First-principles data

| Formula | System | Theory | Remark | Defect transition level (+1/0) above E<sub>V</sub> of In<sub>0.5</sub>Ga<sub>0.5</sub>As [eV] | Defect transition level (+1/-1) above E<sub>V</sub> of In<sub>0.5</sub>Ga<sub>0.5</sub>As [eV] | Defect transition level (0/-1) above E<sub>V</sub> of In<sub>0.5</sub>Ga<sub>0.5</sub>As [eV] |
|---|---|---|---|---|---|---|
| V_As–2F complex near the Al<sub>2</sub>O<sub>3</sub>/As-terminated In<sub>0.5</sub>Ga<sub>0.5</sub>As(001) interface | 1.1 Å into the In0.5Ga0.5As from interface 1, the upper As-terminated (001) face of In0.5Ga0.5As against Al2O3 | HISS | one site in one model; one charge is only metastable; the same calculation in HSE06 missed its lab check | 1.19 | 1.04 | 0.89 |